Calculated properties

compound  symmetry  case  functional  remark  result
Si–Cl bond scission by HF2⁻(aq) in the Si(SiH3)3–Cl cluster representing a halogen-etched Si surface  -  3 further explicit waters, etchant at 1 mol/L, associative path  ωB97M-V/C-PCM//B3LYP-D4  this method missed its lab check; the change with temperature is unreliable  log10 of the Eyring rate per bond in s⁻¹ (80 °C, 1 mol/L of etchant) 7.9
bare (100)-oriented germanium surface with asymmetric dimers in a primitive (2×2) pattern  -  Si atom (bonded to 3 H and N) of intact adsorbed SiH3(NiPr2), coverage 0.78 per nm²  PBEsol ΔSCF on r2SCAN+rVV10 geometries  not checked against measurements  core-level Si 2p3/2 binding-energy shift (relative to Si bonded to 3 H and N in gaseous SiH3(NiPr2)) -0.51 eV
LiF(100)  -  ligand transfer F* + AlF(CH3)2 → CH3* + AlF2(CH3), which hands CH3 to a top Li atom (originally bonded to 5 F), 1.18 nm² cell  HSE06-D3(BJ)//r2SCAN+rVV10  r2SCAN+rVV10 missed its lab check on barriers; no saddle was found  activation barrier (from the adsorbed state) 3.28 eV
clean c(4×4)β-reconstructed AlAs(001) surface  -  reaction PH3(g) → PH2* + H* (dissociative adsorption) at the two atoms of one dimer (bare As and bare As), the dimer is the middle one of its block, 1.28 nm² cell  HSE06-D3(BJ)//r2SCAN+rVV10  its k-points omit Γ, so the gap may be too wide  calculated gap of the thin slab with its surface states (before the step) 1.63 eV; highest occupied level of the slab (before the step, relative to vacuum) -5.55 eV; lowest unoccupied level of the slab (before the step, relative to vacuum) -3.92 eV; calculated gap of the thin slab with its surface states (at the transition state) 1.40 eV
the reactant complex of the gas-phase oxidative addition Ru(cymene) + HBr → RuH(cymene)Br  -  triplet; cymene: p-cymene  ωB97X-D3(BJ)  -  Br-H distance (bond that the reaction breaks) 1.43 Å; Br-H Mayer bond order (bond that the reaction breaks) 0.93; Ru-Br distance (bond that the reaction forms) 2.54 Å; Ru-Br Mayer bond order (bond that the reaction forms) 0.44; Ru-H distance (bond that the reaction forms) 3.30 Å; Ru-H Mayer bond order (bond that the reaction forms) 0.00
polar Pca2_1 Hf0.5Zr0.5O2(001) slab between the Ti faces of two TiN(111) electrodes shorted together  -  8 cation planes thick, ordered alloy, rock-salt TiN strained to fit the film, abrupt single-domain model, polarization counted from cubic fluorite, with W in place of all the outermost cations and 1 O added for each outermost cation at its top interface, at the bottom electrode  LDA on r2SCAN+rVV10 geometries  the same calculation in r2SCAN+rVV10 missed its lab check; sensitive to spin; includes any change in the interface's bonding  change in the electron barrier on polarization switching (pointing away from the electrode minus toward it) 0.61 eV
HZO (HfZrO4)  Pc, no. 7  La–F complex (La(Zr)–F(O)), an ordered alloy, in its lowest form at each charge  hybrid DFT (HSE06)  not checked against measurements  relaxation volume (charge 0) 13.5 Å³; slope of the formation energy with tensile biaxial strain in the (001) plane (charge 0) -246 meV/%; slope of the formation energy with tensile strain under uniaxial stress along [100] (charge 0) -74 meV/%
the fourth transition state in the aqueous cleavage of the Si-N bond of SiF3-N(CH3)2 (a cluster model of SiCN) by HF2⁻  -  3 further explicit waters, etchant at 1 mol/L, associative path; at this point: Si-N breaks  ωB97M-V/SMD//B3LYP-D4  -  Si-N Wiberg bond order (bond to the leaving group) 0.08; intrinsic atomic orbital charge on the central Si 2.06 e; intrinsic atomic orbital charge on the leaving N -0.52 e
intermediate minimum along the reaction coordinate for Al–N scission by HF in the water-solvated AlN model cluster Al(NH2)2(NH3)-NHAl(NH2)2(NH3)  -  3 further explicit waters, etchant at 1 mol/L, a path on which the metal first binds the new group; at this point: with the bond whole and a new group other than water on the metal  B3LYP-D4/C-PCM  -  Al-N distance (bond to the leaving group) 2.024 Å
Mn4 cluster adsorbed on clean GaAs(110)  -  unreacted with the surface  r2SCAN+rVV10  this method missed its lab check; an atom lies within the surface; may include a change of the surface itself; rests on an intact structure that is metastable against reacting with the surface; its magnetic state differs between methods; the flat form isn't level  energy of the heaped or upright form less the flat-lying form -0.11 eV
third transition state in the aqueous cleavage of the Si-O bond of Si(OH)3-OC(O)CH3 (a cluster model of deposited SiO2) by water (helped by H3PO4)  -  3 further explicit waters, etchant at 1 mol/L, associative path; at this point: Si-O breaks  B3LYP-D4/C-PCM  -  Si-O distance (bond to the leaving group) 2.285 Å; magnitude of the imaginary frequency 158 cm-1
a free-standing (010) film of 6 cation layers cut from polar orthorhombic (Pca21) Hf0.5Zr0.5O2  -  polar axis c, Hf and Zr in alternate planes, 2×1 cell, bare, doped with 1 Ti for Hf per 53 Å² cell, dopants in the outermost cation layer  r2SCAN+rVV10  not checked against measurements  mean effective coordination number of Ti 3.8; mean bond length of Ti 1.860 Å; mean Bader charge of Ti 2.24 e; mean change in the bond vectors far from the dopants 0.00 Å
a-In–Ga–Zn–O with cation ratio In:Ga:Zn = 3:1:2  -  O atom (bonded to 3 In and 1 Ga; 3.23 Å from the defect) at an O vacancy holding one H (charge -1; as H on metal; the missing O was bonded to 1 In and 2 Zn; nearest metals Zn at 1.8 Å, In at 1.9 Å, Zn at 1.9 Å, In at 3.1 Å and Ga at 3.5 Å)  DFT (r2SCAN)  not checked against measurements; a learned potential made the glass; it may ionize in a larger cell; metals trap two of the electrons, and in HSE06 such forms are almost never as stable as charge +1; without the cell's charged background, about 0.2 eV higher per unit of positive charge; with the core hole its sign may differ  initial-state O 1s binding-energy shift (relative to its element's mean in the defect-free film) -0.01 eV; initial-state O 1s binding-energy shift (relative to the same atom without the defect) 0.03 eV
a shorted capacitor of polar (Pca21) Hf0.5Zr0.5O2 (001) between Mo(110) electrodes  -  8 cation planes thick, ordered alloy, bcc Mo strained to fit the film, abrupt single-domain model, polarization counted from cubic fluorite, with Pt in place of the metal of the electrode's first plane at its top interface, at the bottom electrode  RPBE on r2SCAN+rVV10 geometries  the same calculation in r2SCAN+rVV10 missed its lab check; an electrode reconstructed; includes any change in the interface's bonding  change in the electron barrier on polarization switching (pointing away from the electrode minus toward it) 0.32 eV
gas-phase dissociative electron attachment e⁻ + CrCpF → CrF + Cp⁻  -  -  ωB97M-V//ωB97X-D3(BJ)  not checked against measurements  thermochemical threshold energy at 0 K 1.43 eV
bare C54-phase TiSi2(001)  -  C atom (in C3H9Si; bonded to 3 H and Si; one of 2 alike) of reacted SiMe3(OMe) (split into C3H9Si (on Si and Ti) and CH3O (on Ti)), coverage 0.64 per nm²  RPBE ΔSCF on r2SCAN+rVV10 geometries  its lab check passed, but had no case like this; the thin slab distorts; the surface is metastable, as it has a lower form; other products may be lower  core-level C 1s binding energy (from the Fermi level, calibrated to one measured line) 284.23 eV